Computed values

GaNbO4 (P2/c), (010) surface; r²SCAN; surface energy 0.84 J/m²
tetragonal NaNi2Ge2 (101) surface (I-42m, #121), spin-unpolarized; r²SCAN (remark: perhaps lowered by a distortion); surface energy 0.94 J/m²